According to DFT (r2SCAN), an O atom (bonded to 3 Ga; 2.45 Å from the defect) at an O vacancy (charge +2; the missing O was bonded to 3 Ga and 1 Zn; nearest metals Ga at 2.1 Å, Zn at 2.3 Å, Ga at 2.4 Å, Ga at 2.4 Å and Ga at 3.1 Å) in low-density a-InGaZnO4 (ρ = 5.53 g/cm³) (remark: not checked against measurements; a learned potential made the glass; without the cell's charged background, about 0.2 eV higher per unit of positive charge; with the core hole its sign may differ) has an O 1s binding energy shift in the initial-state approximation, relative to the O mean in the pristine film of 0.73 eV and an initial-state ΔBE(O 1s) vs. the same atom without the defect of 0.56 eV.

According to DFT (r2SCAN), an O atom (bonded to 3 In and 1 Zn; 3.90 Å from the defect) at an O vacancy (charge +2; the missing O was bonded to 2 In and 2 Zn; nearest metals Zn at 1.9 Å, In at 2.2 Å, In at 2.3 Å, Zn at 2.5 Å and In at 3.6 Å) in amorphous In-Ga-Zn-O (In:Ga:Zn = 3:1:2) (remark: not checked against measurements; a learned potential made the glass; without the cell's charged background, about 0.2 eV higher per unit of positive charge; with the core hole its sign may differ) has an O 1s binding energy shift in the initial-state approximation, relative to the O mean in the pristine film of 0.25 eV and an initial-state ΔBE(O 1s) vs. the same atom without the defect of 0.19 eV.

According to DFT (r2SCAN), an O atom (bonded to 1 In, 2 Ga and 1 Zn; 2.80 Å from the defect) at interstitial H (charge -1; as H on metal; nearest metals Ga at 1.6 Å, Zn at 2.1 Å, Ga at 2.7 Å, Ga at 3.1 Å and Ga at 3.2 Å) in amorphous In-Ga-Zn-O (In:Ga:Zn = 1:2:1) (remark: not checked against measurements; a learned potential made the glass; usually not the lowest form at this charge; includes a lasting rearrangement of the glass; without the cell's charged background, about 0.2 eV higher per unit of positive charge; with the core hole its sign may differ) has an O 1s binding energy shift in the initial-state approximation, relative to the O mean in the pristine film of 0.02 eV and an initial-state ΔBE(O 1s) vs. the same atom without the defect of -0.13 eV.

According to DFT (r2SCAN), an O atom (bonded to 3 In and 1 Zn; 3.79 Å from the defect) at interstitial H (charge +1; as a hydroxyl; nearest metals Zn at 2.4 Å, In at 2.5 Å, In at 2.6 Å, In at 2.7 Å and In at 2.7 Å) in amorphous In-Ga-Zn-O (In:Ga:Zn = 4:1:1) (remark: not checked against measurements; a learned potential made the glass; without the cell's charged background, about 0.2 eV higher per unit of positive charge; with the core hole its sign may differ) has an O 1s binding energy shift in the initial-state approximation, relative to the O mean in the pristine film of -0.07 eV and an initial-state ΔBE(O 1s) vs. the same atom without the defect of -0.12 eV.

At the DFT (r2SCAN) level, an O atom (bonded to 3 In; 3.07 Å from the defect) at an O vacancy (charge 0; the missing O was bonded to 3 In and 1 Ga; nearest metals In at 1.8 Å, Ga at 1.9 Å, In at 2.6 Å, In at 3.4 Å and In at 3.6 Å) in amorphous In-Ga-Zn-O (In:Ga:Zn = 2:1:1) (remark: not checked against measurements; a learned potential made the glass; with the core hole its sign may differ) shows an O 1s binding energy shift in the initial-state approximation, relative to the O mean in the pristine film of -0.25 eV and an initial-state ΔBE(O 1s) vs. the same atom without the defect of 0.26 eV.

At the DFT (r2SCAN) level, an O atom (bonded to 4 Ga; 2.82 Å from the defect) at an O vacancy (charge +2; the missing O was bonded to 3 Ga; nearest metals Ga at 1.9 Å, Ga at 2.1 Å, Ga at 2.3 Å, Ga at 3.0 Å and Ga at 3.1 Å) in Ga2O3 in the amorphous state (remark: not checked against measurements; a learned potential made the glass; includes a lasting rearrangement of the glass; without the cell's charged background, about 0.2 eV higher per unit of positive charge; with the core hole its sign may differ) shows an O 1s binding energy shift in the initial-state approximation, relative to the O mean in the pristine film of 0.76 eV and an initial-state ΔBE(O 1s) vs. the same atom without the defect of 0.34 eV.

According to DFT (r2SCAN), an O atom (bonded to 3 In and 1 Zn; 2.85 Å from the defect) at interstitial H (charge -1; as H on metal; nearest metals Zn at 1.9 Å, In at 2.0 Å, In at 2.2 Å, Zn at 3.2 Å and Ga at 3.3 Å) in amorphous In-Ga-Zn-O (In:Ga:Zn = 5:1:6) (remark: not checked against measurements; a learned potential made the glass; usually not the lowest form at this charge; without the cell's charged background, about 0.2 eV higher per unit of positive charge; with the core hole its sign may differ) has an O 1s binding energy shift in the initial-state approximation, relative to the O mean in the pristine film of 0.00 eV and an initial-state ΔBE(O 1s) vs. the same atom without the defect of -0.25 eV.

At the DFT (r2SCAN) level, an O atom (bonded to 3 Ga and 1 Zn; 3.44 Å from the defect) at an O vacancy holding two H (charge +2; as one H on metal and a hydroxyl; the missing O was bonded to 2 Ga and 1 Zn; nearest metals Ga at 1.7 Å, Zn at 1.9 Å, Ga at 2.5 Å, Ga at 3.1 Å and In at 3.5 Å) in amorphous In-Ga-Zn-O (In:Ga:Zn = 1:3:2) (remark: not checked against measurements; a learned potential made the glass; without the cell's charged background, about 0.2 eV higher per unit of positive charge; with the core hole its sign may differ) shows an O 1s binding energy shift in the initial-state approximation, relative to the O mean in the pristine film of 0.20 eV and an initial-state ΔBE(O 1s) vs. the same atom without the defect of 0.01 eV.

At the DFT (r2SCAN) level, an O atom (bonded to 4 Zn; 3.98 Å from the defect) at an O vacancy (charge +2; the missing O was bonded to 1 Ga and 3 Zn; nearest metals Zn at 2.3 Å, Zn at 2.4 Å, Ga at 2.7 Å, Zn at 2.7 Å and Zn at 3.2 Å) in amorphous ternary oxide containing gallium and zinc in a mole ratio of 1 to 5 (remark: not checked against measurements; a learned potential made the glass; without the cell's charged background, about 0.2 eV higher per unit of positive charge; with the core hole its sign may differ) shows an O 1s binding energy shift in the initial-state approximation, relative to the O mean in the pristine film of 0.42 eV and an initial-state ΔBE(O 1s) vs. the same atom without the defect of 0.12 eV.

According to DFT (r2SCAN), an O atom (bonded to 2 In and 1 Ga; 2.78 Å from the defect) at an O vacancy (charge +2; the missing O was bonded to 4 In; nearest metals In at 2.3 Å, In at 2.3 Å, In at 2.5 Å, In at 3.0 Å and In at 3.2 Å) in amorphous ternary oxide containing indium and gallium in a mole ratio of 3 to 1 (remark: not checked against measurements; a learned potential made the glass; includes a lasting rearrangement of the glass; without the cell's charged background, about 0.2 eV higher per unit of positive charge; with the core hole its sign may differ) has an O 1s binding energy shift in the initial-state approximation, relative to the O mean in the pristine film of -0.12 eV and an initial-state ΔBE(O 1s) vs. the same atom without the defect of 0.12 eV.

At the DFT (r2SCAN) level, an O atom (bonded to 2 In and 2 Zn; to 3 In and 1 Zn without the defect; 2.17 Å from the defect) at an O vacancy holding one H (charge -1; as H on metal; the missing O was bonded to 3 In and 1 Zn; nearest metals In at 1.7 Å, Zn at 2.0 Å, Zn at 2.2 Å, Zn at 2.7 Å and Zn at 3.0 Å) in amorphous ternary oxide containing indium and zinc in a mole ratio of 1 to 3 (remark: not checked against measurements; a learned potential made the glass; it may ionize in a larger cell; metals trap two of the electrons, and in HSE06 such forms are almost never as stable as charge +1; without the cell's charged background, about 0.2 eV higher per unit of positive charge; with the core hole its sign may differ) shows an O 1s binding energy shift in the initial-state approximation, relative to the O mean in the pristine film of 0.11 eV and an initial-state ΔBE(O 1s) vs. the same atom without the defect of 0.24 eV.

At the DFT (r2SCAN) level, an O atom (bonded to 1 In, 1 Ga and 3 Zn; to 1 Ga and 2 Zn without the defect; 2.56 Å from the defect) at interstitial H (charge -1; as H on metal; nearest metals Zn at 1.7 Å, Ga at 1.7 Å, Ga at 3.1 Å, Ga at 3.4 Å and Zn at 3.5 Å) in amorphous In-Ga-Zn-O (In:Ga:Zn = 2:2:1) (remark: not checked against measurements; a learned potential made the glass; usually not the lowest form at this charge; without the cell's charged background, about 0.2 eV higher per unit of positive charge; with the core hole its sign may differ) shows an O 1s binding energy shift in the initial-state approximation, relative to the O mean in the pristine film of 0.08 eV and an initial-state ΔBE(O 1s) vs. the same atom without the defect of 0.15 eV.